formula & system & method & remark & log₁₀ of the nickel self-diffusion coefficient (or its upper limit) from molecular dynamics with a universal machine-learning potential at 1200 K with 2% of Ni sites vacant [cm²/s] \\
\hline
B2 NiGa & element: Ni, temperature: 1200, vacancies: 2 & PET-MAD, by classical dynamics & an upper limit & -8.44 \\